Computed values

polar Pca2₁ Hf0.5Zr0.5O2 with cation-site fractions of 6.25% La and 6.25% P, stress-free, one quasi-random Hf14Zr14La2P2O64 cell by r²SCAN+rVV10 (remark: the polar phase is strongly distorted; a more distorted form of the stress-free polar phase is lower) → effective coordination number of P 4.3, mean bond length of P 1.605 Å, effective coordination number of O 2.9, mean bond length of O 2.058 Å